Calculated properties

## GaP:Te (F-43m, N_Te = 7.7×10²⁰ cm⁻³, 3.12% of P sites), periodic charge-neutral doping, pristine r2SCAN lattice constants, SOC not included
LAK on r2SCAN geometries results
remark: not checked against measurements
conduction band energy at the L point with respect to the CBM in the pristine host: 0.230 eV
doping-induced shift of the L valley relative to the conduction band edge: 0.028 eV
Γ-valley energy relative to the conduction band minimum in the undoped host: 0.665 eV
doping-induced change in the conduction valley offset EΓ − Ec: 0.093 eV